DFT results

When diffusion of interstitial Ar in cubic cobalt aluminide [Pm-3m, #221] (Ar surrounded by 3 Co and 2 Al at the rate-determining saddle point for three-dimensional diffusion) is calculated with r²SCAN (remark: run without spin, though r2SCAN would give the crystal moments), the d_min(Ar-Co) is 1.95 Å, the d_min(Ar-Al) is 2.09 Å, the distance between the Ar atom and the closest Co site of the perfect lattice is 1.36 Å and the jump length λ of the argon atom is 1.20 Å.